Formula & System & Functional & Remark & Stable charge state q at EF = EV (amorphous In3GaZn2O8) [e] & Stable charge state at the CBM of amorphous In3GaZn2O8 [e] \\
\hline
missing O atom with N added, near the boundary of amorphous Al2O3 on amorphous In3GaZn2O8 & 5.2 Å from interface 1 on the amorphous Al2O3 side & HISS & one site in one model; shallow levels aren't counted & 1 & -1 \\
missing In atom with H added, near the boundary of amorphous HfO2 on amorphous In3GaZn2O8 & 3.2 Å from interface 1 on the amorphous In3GaZn2O8 side & HISS & one site in one model; shallow levels aren't counted; includes a wider rearrangement of the stack & 2 & -2 \\